DFT results

Within TM, Sc3S4 in I-43d is found to have a calculated band gap of 0.00 eV. Within r2SCAN meta-GGA, BeZnSn2As4 in I-42m is found to have an onset of strong absorption (10 per μm) of 1.819 eV, a reflectance at 589 nm of 41.05 %, a refractive index at 589 nm of 4.235, an extinction coefficient at 589 nm of 1.155, a refractive index at 193 nm of 1.232 and an extinction coefficient at 193 nm of 2.479. Within r2SCAN+D3(BJ), LuInS3 in Cmc21 (on the lattice of ScInS3) is found to have a calculated band gap of 2.31 eV. Within PET-OMat-S+D3(BJ) (machine-learned potential), HfSnS2Se2 in P-3m1 is found to have an energy of formation of -0.98 eV per atom. YMn2Sn2 in I4/mmm was studied in DFT-LDA (remark: not the ground state), where its density of states within about 0.2 eV of the Fermi level equals 1.175 states/eV per atom, its spin polarisation near the Fermi level equals -26.65 % and its largest spin moment on one atom equals 3.249 μB. SrTiF6 in Fm-3m was studied in DFT (PBEsol) (remark: doubtful), where its mean electron mass equals 4.96 electron masses. VCo3 in P63/mmc (-1.5% biaxial strain in the (0001) plane) was studied in HSE06 hybrid DFT, where its calculated band gap equals 0.00 eV. Within r2SCAN meta-GGA, Pb2Si3O8 in C2/m (remark: doubtful: it relaxed to a cell whose proportions differ from the given one's by over 8%) is found to have a mean electron mass of 1.00 electron masses. IrCo3Ru in R3m was studied in SevenNet-l3i5 (machine-learned potential), where its volume equals 12.4 Å³ per atom. Within TM, Cu6Fe2SnS8 in P-4m2 (remark: not the ground state) is found to have a net moment of 0.36 μB per atom. ZrSnPt2S8 in C2/m was studied in PET-OMat-S (machine-learned potential), where its lowest optical phonon at the zone centre (negative if imaginary) equals -99.18 cm⁻¹. Within N12, SrLaZn2Si2 in C2/c (remark: doubtful: it includes the strain energy of another functional's geometry) is found to have an energy relative to the P-3m1 order of 23.83 meV/atom. Within DFT (PBEsol), NiVSb2 in P63/mmc is found to have a bulk modulus of 126 GPa. Within DFT (PBEsol), Sr6IrO in P-31m is found to have a density of states within about 0.2 eV of the Fermi level of 0.656 states/eV per atom. InGeP in P3m1 was studied in PET-OMat-S (machine-learned potential), where its volume equals 25.7 Å³ per atom. gamma-Ge3N4 (-2.4% biaxial strain in the (110) plane) was studied in mBJ, where its hole mass (harmonic mean over directions) equals 0.946 m_e and its median energy of the optical transitions equals 9.850 eV. Sn3SbO4F3 in R3 (on the lattice of Sn3AsO4F3) was studied in HSE06 hybrid DFT, where its calculated band gap equals 3.66 eV. Mo3Co4Sn2 in P-3m1 (+2.25% shear strain between [1-100] and [0001]) was studied in DFT (PBEsol), where its net moment equals 0.59 μB per atom. Within r2SCAN meta-GGA, Pb7SnS6Se2 in C2/m (-1.5% biaxial strain in the (100) plane) is found to have an energy relative to the unstrained cell of 3.270 meV/atom and a mean in-plane stress, positive in tension of -1.264 GPa. Within RPA@r2SCAN, NaCaInF6 in P3 is found to have an energy of formation of -3.25 eV per atom. Within HSE06+D3, WSe2 in P-6m2 (-1.5% biaxial strain in the (0001) plane) is found to have a calculated band gap of 1.67 eV. Experiment gives unstrained WSe2 (2H) a band gap of 1.2 eV (indirect, bulk, approximate). Within PBEsol+DMFT, Mn4N3 in I4/mmm is found to have a largest lasting moment of a d shell in the paramagnet of 2.904 μB and a largest instantaneous moment of a d shell of 3.240 μB. ZrPd8 in I4/mmm (at 8 GPa) was studied in r2SCAN meta-GGA, where its volume equals 14.9 Å³ per atom. BaCu2TiS4 in I222 was studied in HSE06 hybrid DFT, where its lattice constant a equals 6.048 Å, its lattice constant b equals 7.453 Å, its lattice constant c equals 8.201 Å, its density equals 3.958 g/cm³, its mean distance to the nearest neighbour equals 2.339 Å and its shortest distance from S to its first shell of neighbours equals 2.193 Å. HfTiTl4Al6 in I-42m was studied in DFT (PBEsol) (remark: without LO-TO splitting), where its top optical phonon equals 281 cm⁻¹. CaPt2GaPb in P4/nmm (-2.4% biaxial strain in the (001) plane, other dimensions held) was studied in PET-MAD-S 1.6 (machine-learned potential), where its energy relative to the unstrained cell equals 13.02 meV/atom and its mean in-plane stress, positive in tension equals -4.310 GPa. Within r2SCAN-L, CrZn in Pm-3m is found to have a density of states within about 0.4 eV of the Fermi level of 0.669 states/eV per atom and a largest spin moment on one atom of 3.492 μB. Within PET-MAD-S 1.6 (machine-learned potential), LaZnPS in R-3m is found to have a bulk modulus of 50 GPa. Within evGW0@r2SCAN, Sc2In2P3F3 in C2 is found to have a calculated band gap of 1.48 eV. SrAuO2 in C2/m (-1% uniaxial strain along [010]) was studied in WC (remark: doubtful), where its hole mass (harmonic mean over directions) equals 1.395 m_e. Nb3Ru4In in R-3m (+1.5% biaxial strain in the (0001) plane, other dimensions held) was studied in r2SCAN meta-GGA, where its mean distance to the nearest neighbour equals 2.683 Å, its shortest distance from Nb to its first shell of neighbours equals 2.644 Å and its longest distance from Nb to its first shell of neighbours equals 3.215 Å. Within SevenNet-l3i5+D3(BJ) (machine-learned potential), NaScSn2O6 in R3 (remark: without LO-TO splitting) is found to have a top optical phonon of 691 cm⁻¹.